First-principles data

olivine-type cobalt(III) phosphate
functional: HSE06
remark: not the ground state
lattice parameter a: 9.592 Å
lattice constant b: 5.892 Å
c: 4.821 Å

Ba6Mg7 in R-3m, Pb substituting for Mg (3-fold site), 1 in 14
functional: r2SCAN
lattice parameter a: 6.859 Å
c: 37.63 Å
mean dopant-site bond length (CN = 3): 3.259 Å
ΔV/V (per-atom volumes): -0.800 %

TaPt3Se8 in P-3m1, Cl substituting for Se (site 2 of 4), 1 in 24
functional: r²SCAN+D3(BJ)
lattice parameter a: 3.664 Å
c: 22.44 Å
mean dopant-site bond length (CN = 3): 2.586 Å
ΔV/V (per-atom volumes): -0.738 %

ordered Hf0.625Zr0.375N in P2/m, monoclinic, C_N defect (site 1 of 4), C doping level: 12.5%
functional: r2SCAN
lattice parameter a: 5.598 Å
lattice constant b: 3.217 Å
c: 10.69 Å
mean dopant-site bond length (CN = 6): 2.264 Å
ΔV/V (per-atom volumes): 1.090 %